Simulation summary

| formula | space group | case | theory | result |
|---|---|---|---|---|
| trigonal Nb2CoNi2Si4 | P3m1 | - | PBEsol | elastic stiffness constant C33 260.9 GPa; elastic stiffness constant C44 73.31 GPa; νH 0.355; longitudinal sound speed in the polycrystalline material 6.441 km/s; aggregate shear-wave velocity VS 3.053 km/s; Debye characteristic temperature from elastic data 421.1 K |
| tetragonal lanthanum monobismuthide | P4/mmm | - | PBEsol | elastic stiffness constant C33 101.3 GPa; elastic stiffness constant C44 1.98 GPa; νH 0.386 |
| tetragonal Mg3ZnN2O | P4/mmm | - | HSE06 | elastic stiffness constant C33 335.2 GPa; elastic stiffness constant C44 44.36 GPa; νH 0.272; longitudinal sound speed in the polycrystalline material 7.591 km/s; aggregate shear-wave velocity VS 4.246 km/s; Debye characteristic temperature from elastic data 630.3 K |
| tetragonal MgPd6Al | P4/mmm | - | r²SCAN | elastic stiffness constant C33 184.8 GPa; elastic stiffness constant C44 76.53 GPa; νH 0.383; longitudinal sound speed in the polycrystalline material 4.699 km/s; aggregate shear-wave velocity VS 2.045 km/s; Debye characteristic temperature from elastic data 279.8 K |
| Sc6PtS2 | P-62m | - | PBEsol | elastic stiffness constant C33 128.7 GPa; elastic stiffness constant C44 64.44 GPa; νH 0.308; longitudinal sound speed in the polycrystalline material 5.249 km/s; aggregate shear-wave velocity VS 2.765 km/s; Debye characteristic temperature from elastic data 348.8 K |
| hexagonal calcium monoselenide | P6_3/mmc | - | optB88-vdW | elastic stiffness constant C33 115.6 GPa; elastic stiffness constant C44 33.06 GPa; νH 0.228; longitudinal sound speed in the polycrystalline material 5.033 km/s; aggregate shear-wave velocity VS 2.986 km/s; Debye characteristic temperature from elastic data 329.6 K |
| hexagonal Al2CuAgO4 | P-6m2 | - | HSE06 | elastic stiffness constant C33 544.5 GPa; elastic stiffness constant C44 22.65 GPa; νH 0.326 |
| Zr2V2C3N | R-3m | on the lattice of Ti2V2C3N | PBEsol | elastic stiffness constant C33 675.6 GPa; elastic stiffness constant C44 329.7 GPa; νH 0.287; longitudinal sound speed in the polycrystalline material 10.17 km/s; aggregate shear-wave velocity VS 5.555 km/s; Debye characteristic temperature from elastic data 882.2 K |
| tetragonal Mg5Zr4 | I4/mmm | - | PBEsol | elastic stiffness constant C33 77.08 GPa; elastic stiffness constant C44 54.94 GPa; νH 0.275; longitudinal sound speed in the polycrystalline material 5.003 km/s; aggregate shear-wave velocity VS 2.787 km/s; Debye characteristic temperature from elastic data 328.8 K |
| Hf5Sb4 | P63/mcm | - | HSE06 | elastic stiffness constant C33 226.1 GPa; elastic stiffness constant C44 52.03 GPa; νH 0.314; longitudinal sound speed in the polycrystalline material 3.991 km/s; aggregate shear-wave velocity VS 2.079 km/s; Debye characteristic temperature from elastic data 248.8 K |
| tetragonal Zr4MoGa | P4/mcc | - | HSE06 | elastic stiffness constant C33 175.8 GPa; elastic stiffness constant C44 49.48 GPa; νH 0.358; longitudinal sound speed in the polycrystalline material 4.893 km/s; aggregate shear-wave velocity VS 2.299 km/s; Debye characteristic temperature from elastic data 281.3 K |
| tetragonal La4AsS7 | P-4m2 | - | PBEsol | elastic stiffness constant C33 146.1 GPa; elastic stiffness constant C44 42.57 GPa; νH 0.279; longitudinal sound speed in the polycrystalline material 5.212 km/s; aggregate shear-wave velocity VS 2.884 km/s; Debye characteristic temperature from elastic data 341.4 K |
| rhombohedral CuScSeTe | R3m | - | r²SCAN | elastic stiffness constant C33 65.83 GPa; elastic stiffness constant C44 5.29 GPa; νH 0.412 |
| AgScTe2 | I-42d | - | r²SCAN | elastic stiffness constant C33 49.11 GPa; elastic stiffness constant C44 9.67 GPa; νH 0.416; longitudinal sound speed in the polycrystalline material 3.209 km/s; aggregate shear-wave velocity VS 1.220 km/s; Debye characteristic temperature from elastic data 127.1 K |
| tetragonal AgYTe2 | I-42d | - | PBEsol | elastic stiffness constant C33 49.38 GPa; elastic stiffness constant C44 3.50 GPa; νH 0.459; longitudinal sound speed in the polycrystalline material 2.941 km/s; aggregate shear-wave velocity VS 0.807 km/s; Debye characteristic temperature from elastic data 83.36 K |
| rhombohedral SbBS | R-3m | - | r2SCAN+rVV10 | elastic stiffness constant C33 68.35 GPa; elastic stiffness constant C44 12.87 GPa; νH 0.263 |
| tetragonal ScInB2N4 | P4/mmm | - | PBEsol | elastic stiffness constant C33 357.0 GPa; elastic stiffness constant C44 127.6 GPa; νH 0.260; longitudinal sound speed in the polycrystalline material 8.557 km/s; aggregate shear-wave velocity VS 4.876 km/s; Debye characteristic temperature from elastic data 761.8 K |
| tetragonal ScTi2InN | P4/mmm | - | PBEsol | elastic stiffness constant C33 249.3 GPa; elastic stiffness constant C44 80.62 GPa; νH 0.282; longitudinal sound speed in the polycrystalline material 6.481 km/s; aggregate shear-wave velocity VS 3.573 km/s; Debye characteristic temperature from elastic data 478.3 K |
| tetragonal OsAl2B2 | P4/mbm | - | PBEsol | elastic stiffness constant C33 411.7 GPa; elastic stiffness constant C44 75.66 GPa; νH 0.267; longitudinal sound speed in the polycrystalline material 6.939 km/s; aggregate shear-wave velocity VS 3.912 km/s; Debye characteristic temperature from elastic data 594.4 K |
| rhombohedral Ba2SBr2 | R-3m | - | LDA | elastic stiffness constant C33 38.94 GPa; elastic stiffness constant C44 19.64 GPa; νH 0.321 |
| tetragonal MgAl2GeN4 | I-42m | - | SG4 | elastic stiffness constant C33 234.2 GPa; elastic stiffness constant C44 154.9 GPa; νH 0.274; longitudinal sound speed in the polycrystalline material 8.965 km/s; aggregate shear-wave velocity VS 5.005 km/s; Debye characteristic temperature from elastic data 745.6 K |
| hexagonal V2Mn3Au | P6_3/mmc | - | r²SCAN | elastic stiffness constant C33 360.8 GPa; elastic stiffness constant C44 75.48 GPa; νH 0.334; longitudinal sound speed in the polycrystalline material 5.992 km/s; aggregate shear-wave velocity VS 2.994 km/s; Debye characteristic temperature from elastic data 428.0 K |
| rhombohedral Y4Pd2ZnGa | R-3m | in the unit cell of Y4Cu2ZnGa | PBEsol | elastic stiffness constant C33 140.0 GPa; elastic stiffness constant C44 29.29 GPa; νH 0.339; longitudinal sound speed in the polycrystalline material 4.382 km/s; aggregate shear-wave velocity VS 2.162 km/s; Debye characteristic temperature from elastic data 261.4 K |
| tetragonal TaCo2Al5 | I4/mmm | - | PBEsol | elastic stiffness constant C33 256.7 GPa; elastic stiffness constant C44 116.2 GPa; νH 0.217; longitudinal sound speed in the polycrystalline material 6.723 km/s; aggregate shear-wave velocity VS 4.040 km/s; Debye characteristic temperature from elastic data 559.3 K |